First-principles data

Within HSE06 hybrid DFT, AcScSO6 (space group P312) is found to have a calculated electronic band gap of 4.30 eV.

Within SevenNet-l3i5 (machine-learned potential), CaCu2AgZn2 (space group P-3m1, no. 164) is found to have a stiffness matrix element C44 of 15.58 GPa, a Hill-averaged Poisson ratio of 0.368, a speed of sound (longitudinal, polycrystalline) of 3.879 km/s, a shear sound speed (polycrystalline) of 1.770 km/s and a θ_D^el of 228.1 K.

Lu2NiZnSi2 (space group Pmm2, no. 25) was studied in r²SCAN+rVV10, where its E_form equals -0.74 eV atom⁻¹.

Within PET-OMat-S (machine-learned potential), TiGa2Al (space group I4/mmm, no. 139) is found to have a Voigt–Reuss–Hill shear modulus of 68.62 GPa, a Hill-averaged Young's modulus of 165.6 GPa, a stiffness matrix element C11 of 175.1 GPa, a stiffness matrix element C12 of 61.60 GPa, a stiffness matrix element C13 of 44.63 GPa and a stiffness matrix element C33 of 193.3 GPa.

Within PET-MAD-S 1.6 (machine-learned potential), FrK3I4 (space group Cmmm, no. 65) is found to have a frequency of the lowest Γ-point optical mode (negative values denote imaginary frequencies) of 22.93 cm^-1.

Within HISS, Ga2NSb (space group Pmc21, no. 26) (+2.4% uniaxial strain along [100]) is found to have a density of states within about 0.2 eV of the Fermi energy of 0.087 states/eV per atom, an energy difference ΔE with respect to the unstrained lattice of 4.315 meV atom⁻¹ and a uniaxial stress (+ tensile, − compressive) of 3.097 GPa.

Within HSE06 hybrid DFT, ZrPtS3Te (space group P3m1, no. 156) (remark: doubtful: it includes the strain energy of another functional's geometry) is found to have an E_form of -0.88 eV atom⁻¹.

Within optB88-vdW, Ti2Ru3Bi2 (space group R3m, no. 160) (remark: doubtful: it includes the strain energy of another functional's geometry) is found to have an E_form of -0.11 eV atom⁻¹.

Within DFT (PBEsol), Co2ZnGe2 (space group P-3m1, no. 164) is found to have a bulk modulus K of 157 GPa.

Within TPSSh, Y2Se3 (space group R-3m, no. 166) (on the lattice of Sc2Se3) is found to have a calculated electronic band gap of 1.81 eV.

Within PET-OMat-S (machine-learned potential), Co2RhAl3 (space group Cmmm, no. 65) is found to have an E_form of -0.74 eV atom⁻¹.

Within r2SCAN meta-GGA, LiAuAs2 (space group C2/m, no. 12) (remark: doubtful) is found to have a unit-cell parameter a of 9.317 angstrom.